Simulation summary

Ca2MgS3 (P-3m1)
functional: DFT (r2SCAN)
one-dimensional rms displacement of Ca atoms at 0 K: 0.050 Å
one-dimensional rms displacement of Mg atoms at 0 K: 0.062 Å
one-dimensional rms displacement of S atoms at 0 K: 0.051 Å

Mg2PtSi (No. 194), electron carriers
functional: HSE06 + spin-orbit coupling
thermopower S with 1e+18 carriers/cm³ at 600 K: 2 μV K⁻¹
thermopower S with 1e+19 carriers/cm³ at 600 K: 2 μV K⁻¹
thermopower S with 1e+20 carriers/cm³ at 600 K: 2 μV K⁻¹
thermopower S with 1e+21 carriers/cm³ at 600 K: 1 μV K⁻¹

SrZrGe2O7 (No. 5)
functional: DFT (r2SCAN)
Sr-projected mean phonon frequency: 140 cm-1
Zr-projected mean phonon frequency: 229 cm-1
Ge-projected mean phonon frequency: 302 cm-1
O-projected mean phonon frequency: 452 cm-1

skutterudite CeOs4P12
functional: DFT (r2SCAN)
one-dimensional rms displacement of Ce atoms at 0 K: 0.038 Å
one-dimensional rms displacement of Os atoms at 0 K: 0.024 Å
one-dimensional rms displacement of P atoms at 0 K: 0.042 Å

AuAlCr4S8 (No. 216)
functional: DFT (r2SCAN)
one-dimensional rms displacement of Au atoms at 298 K: 0.115 Å
one-dimensional rms displacement of Al atoms at 298 K: 0.080 Å
one-dimensional rms displacement of Cr atoms at 298 K: 0.077 Å
one-dimensional rms displacement of S atoms at 298 K: 0.080 Å

TlYS2 (R-3m)
functional: r²SCAN + spin-orbit coupling
ni(900 K): 3.7e+15 cm^-3

La2GeO4(CO3) (P-1), at 300 K
functional: DFT (r2SCAN)
lattice thermal conductivity κL: 2.3 W/m-K
isotope-pure lattice thermal conductivity (LTC): 2.3 W/m-K
polycrystalline lattice thermal conductivity (100 nm grain size): 1.9 W/m-K
lattice contribution to the thermal diffusivity: 1.0 mm²/s
isochoric heat capacity Cv: 2.21 MJ/(m³ K)
anharmonic phonon line width in % of frequency (heat-capacity-weighted average): 2.6

In2RhS4 (Imma)
functional: DFT (r2SCAN)
maximum phonon wavenumber: 353 cm-1
average phonon frequency: 200 cm-1
Debye temperature θD from the average phonon frequency: 384 K
largest phonon band gap: 27 cm-1
ZPVE: 37.3 meV per atom
constant-volume specific heat capacity at 298 K: 0.346 kJ/(kg K)